First-principles data

According to optB88-vdW on rev-vdW-DF2 geometries, an ordered monolayer of the phosphonic acid C11H26NO3P (R-PO(OH)2 → RPO3H* + H*, R = 11-aminoundecyl, H* on a surface anion) on (-111) face of bare monoclinic HfO2 (remark: not checked against measurements; a small difference, which magnifies errors; at one density or more, a proton has passed between the heads, so the equation gives their average form; at one density or more, protons moved, so the layer isn't quite the equation's product) has a differential reaction energy per molecule from 2.29 to 4.58 molecules/nm² (negative = favorable) of -3.3 eV. According to rev-vdW-DF2//r²SCAN+rVV10, an inhibitor layer of FC6H4NH2 (bound by FC6H4NH2 → C6H5NF* + H*, opening a bond of the surface) on methylated a-SiO2 representing SiOCH, with surface densities of 2.8 nm⁻² for Si-CH3 and 1.4 nm⁻² for OH (1.45 nm² supercell) (remark: r2SCAN+rVV10 missed its lab check on layers' densities and losses; one patch of a glass that a learned potential made; the slab may have a lower form; this layer may not form) has a mean reaction energy of the molecules added between 0 and 0.7 per nm² of -0.86 eV, a mean reaction energy of the molecules added between 0.7 and 1.4 per nm² of -0.78 eV, a mean reaction energy of the molecules added between 1.4 and 2.1 per nm² of -0.21 eV, a mean reaction energy of the molecules added between 2.1 and 2.8 per nm² of -0.21 eV, a mean reaction energy of the molecules added between 2.8 and 3.4 per nm² of -0.32 eV and a mean reaction energy of the molecules added between 3.4 and 4.1 per nm² of 0.03 eV. According to r²SCAN+rVV10, an inhibitor layer of CF3C2H4SH (bound by CF3C2H4SH → C3H4SF3* + ½ H2) on bare Ru(0001) (1.57 nm² cell) (remark: this method missed its lab check on layers' densities and losses) has a mean reaction energy of the molecules added between 3.8 and 4.4 per nm² of -2.37 eV, a mean reaction energy of the molecules added between 4.4 and 5.1 per nm² of -1.49 eV, a mean reaction energy of the molecules added between 5.1 and 5.7 per nm² of -1.29 eV and a mean reaction energy of the molecules added between 5.7 and 6.3 per nm² of 0.85 eV. According to HSE06-D3(BJ)//r²SCAN+rVV10, an inhibitor layer of FC6H4NH2 (bound by FC6H4NH2 + OH* → C6H5NF* + H2O) on amorphous Al2O3 with 7.2 OH per nm² (1.11 nm² cell) (remark: r2SCAN+rVV10 missed its lab check on layers' densities and losses; one patch of a glass that a learned potential made; the full layer is unfavourable at 200 °C and 100 Pa; the slab has a lower form) has a mean reaction energy of the molecules added between 2.7 and 3.6 per nm² of 0.15 eV and a mean reaction energy of the molecules added between 3.6 and 4.5 per nm² of 0.54 eV. According to r²SCAN+rVV10, an inhibitor layer of butylphosphonic acid (bound by BuPO3H2 → PC4H10O3* + ½ H2) on bare TiN(100) surface (1.78 nm² supercell) (remark: this method missed its lab check on layers' densities and losses; its electronic state is in doubt) has a mean reaction energy of the molecules added between 0 and 0.6 per nm² of -3.25 eV, a mean reaction energy of the molecules added between 0.6 and 1.1 per nm² of -4.05 eV, a mean reaction energy of the molecules added between 1.1 and 1.7 per nm² of -3.71 eV, a mean reaction energy of the molecules added between 1.7 and 2.2 per nm² of -3.77 eV, a mean reaction energy of the molecules added between 2.2 and 3.4 per nm² of -3.36 eV and a mean reaction energy of the molecules added between 3.4 and 3.9 per nm² of -3.22 eV. At the rev-vdW-DF2//r²SCAN+rVV10 level, an inhibitor layer of pyridine (bound by pyridine → C5H4N* + ½ H2) on bare W(110) (1.48 nm² cell) (remark: r2SCAN+rVV10 missed its lab check on layers' densities and losses) shows a mean reaction energy of the molecules added between 0 and 0.7 per nm² of -2.24 eV, a mean reaction energy of the molecules added between 0.7 and 1.3 per nm² of -2.21 eV, a mean reaction energy of the molecules added between 1.3 and 2 per nm² of -2.19 eV, a mean reaction energy of the molecules added between 2 and 2.7 per nm² of -1.90 eV, a mean reaction energy of the molecules added between 2.7 and 3.4 per nm² of -1.33 eV and a mean reaction energy of the molecules added between 3.4 and 4 per nm² of -0.96 eV. At the RPBE//r²SCAN+rVV10 level, an inhibitor layer of CF3C2H4SH (bound by CF3C2H4SH → C3H4SF3* + ½ H2) on bare Mo(110) surface (1.54 nm² supercell) (remark: r2SCAN+rVV10 missed its lab check on layers' densities and losses; its electronic state is in doubt) shows a mean reaction energy of the molecules added between 0 and 0.7 per nm² of -1.62 eV, a mean reaction energy of the molecules added between 0.7 and 1.3 per nm² of -1.84 eV, a mean reaction energy of the molecules added between 1.3 and 2 per nm² of -1.78 eV, a mean reaction energy of the molecules added between 2 and 2.6 per nm² of -1.41 eV, a mean reaction energy of the molecules added between 2.6 and 3.3 per nm² of -1.38 eV and a mean reaction energy of the molecules added between 3.3 and 3.9 per nm² of -1.20 eV. According to RPBE//r²SCAN+rVV10, an inhibitor layer of butylphosphonic acid (bound by BuPO3H2 → PC4H10O3* + ½ H2) on bare Cu(111) (1.48 nm² cell) (remark: r2SCAN+rVV10 missed its lab check on layers' densities and losses) has a mean reaction energy of the molecules added between 0 and 0.7 per nm² of 0.37 eV, a mean reaction energy of the molecules added between 0.7 and 1.3 per nm² of 0.20 eV, a mean reaction energy of the molecules added between 1.3 and 2 per nm² of 0.02 eV, a mean reaction energy of the molecules added between 2 and 2.7 per nm² of 0.27 eV, a mean reaction energy of the molecules added between 2.7 and 3.4 per nm² of 0.28 eV and a mean reaction energy of the molecules added between 3.4 and 4 per nm² of 0.58 eV. According to HSE06-D3(BJ)//r²SCAN+rVV10, an inhibitor layer of 3-hexyne (bound by hexyne + H* → C6H11*) on W native oxide, modeled as a-WO3 with 4.1 OH/nm² (1.46 nm² supercell) (remark: r2SCAN+rVV10 missed its lab check on layers' densities and losses; one patch of a glass that a learned potential made) has a mean reaction energy of the molecules added between 0 and 0.7 per nm² of -1.93 eV, a mean reaction energy of the molecules added between 0.7 and 1.4 per nm² of -1.95 eV, a mean reaction energy of the molecules added between 1.4 and 2 per nm² of -1.67 eV, a mean reaction energy of the molecules added between 2 and 2.7 per nm² of -1.35 eV and a mean reaction energy of the molecules added between 2.7 and 3.4 per nm² of -0.51 eV.